An O atom (neighbours Ga at 1.75 Å (which has 3 O), Zn at 1.98 Å (5 O), Zn at 2.01 Å (4 O); 3.06 Å from the defect) at an O vacancy (charge +2; the missing O was bonded to 2 Ga and 1 Zn; nearest metals Ga at 2.3 Å, Ga at 2.8 Å, Zn at 3.4 Å and In at 4.0 Å) in low-density a-InGaZnO4 (ρ = 5.24 g/cm³) (broadening = 1 eV, energy calibrated to expt. ZnO peak) was studied in r2SCAN with half a core hole (remark: such values missed their lab check; a learned potential made the glass), where its photon energy at which the O K-edge absorption cross section first reaches 0.25 Mb equals 530.55 eV, its intensity-weighted mean energy of the O K-edge absorption (528–548 eV) equals 538.70 eV, its E_peak (O K-edge XAS, peak 1 of 4) equals 531.4 eV, its O K-edge absorption peak energy (2nd of 4 peaks) equals 534.6 eV, its O K-edge XAS peak energy E_peak (3rd of 4) equals 536.3 eV and its 4th peak energy in O K-XANES (of 4 peaks) equals 539.9 eV.
Within r2SCAN with a full core hole, an O atom (neighbours In at 2.03 Å (which has 7 O), In at 2.07 Å (6 O), In at 2.07 Å (6 O)) in amorphous In-Ga-Zn oxide (In:Ga:Zn = 3:2:1) (defect-free, quenched sample 4, 1 eV broadening, energy scale calibrated to ZnO's measured peak) (remark: such values missed their lab check; a learned potential made the glass) is found to have a photon energy at which the O K-edge absorption cross section first reaches 0.25 Mb of 531.34 eV, an intensity-weighted mean energy of the O K-edge absorption (528–548 eV) of 538.47 eV, an E_peak (O K-edge XAS, peak 1 of 3) of 532.9 eV, an O K-edge absorption peak energy (2nd of 3 peaks) of 539.3 eV and an O K-edge XAS peak energy E_peak (3rd of 3) of 544.5 eV.